Calculated properties

[DFT (r2SCAN)] N2 O1 Sc3 (Immm, no. 71): crystallographic density Dx = 4.42 g/cm³, energy above the lowest-energy combination of other phases = -4 meV atom⁻¹, cohesive energy = 6.69 eV per atom, total DOS at the Fermi energy = 0.20 per eV per atom
[rev-vdW-DF2] In1 Se1 (R-3m, no. 166): crystallographic density Dx = 4.95 g/cm³, energy above the lowest-energy combination of other phases = 27 meV atom⁻¹; vs experiment: In1 Se1 (rhombohedral, R3m): density = 5.53 g/cm³
[DFT (r2SCAN)] Ge1 In2 N4 Zn1 (Pna2_1, no. 33): crystallographic density Dx = 6.58 g/cm³, energy above the lowest-energy combination of other phases = 16 meV atom⁻¹, cohesive energy = 3.85 eV per atom
[HSEsol] Ag15 Ge8 Mg8 Se32 Tl1 (P2, no. 3): crystallographic density Dx = 5.24 g/cm³